formula  case  method  remark  largest change in Ru-C bond length on adsorption [Å]  largest change in d(C–C) from the free to the adsorbed molecule [Å]  largest change in C-H bond length on adsorption [Å]
RuCp2 adsorbed on bare Ta(110)  coverage 0.81 per nm², intact  r²SCAN+rVV10  partly dissociated, with a bond stretched by over 18%  2.425  0.150  0.031